a-InGaZnO4 at a low density of 5.24 g/cm³, O atom (bonded to 1 Ga and 3 Zn; 2.87 Å from the defect) at an O vacancy holding one H (charge -1; as H on metal; the missing O was bonded to 1 In, 1 Ga and 1 Zn; nearest metals Ga at 1.8 Å, Zn at 2.1 Å, In at 2.3 Å, Zn at 2.9 Å and Zn at 3.2 Å)
functional: HSE06 on r2SCAN geometries
remark: such values missed their lab check; a learned potential made the glass; it may ionize in a larger cell; metals trap two of the electrons, and in HSE06 such forms are almost never as stable as charge +1
quadrupole coupling C_Q of ¹⁷O: -2.75 MHz